| formula | space group | system | lab value | theory | remark | magnetic moment [μB per atom] |
|---|---|---|---|---|---|---|
| VSe2 (vanadium diselenide) | P-3m1 | ultrathin sheet, N = 2 layers | - | r²SCAN | not the ground state | 0.33 |
| L10 NiFe | - | - | Fe0.5Ni0.5 (alloy, Fm-3m): saturation moment per atom 1.56 μB (single crystal, 300 K, disordered, volume magnetization) | GGA-PBE | - | 1.62 |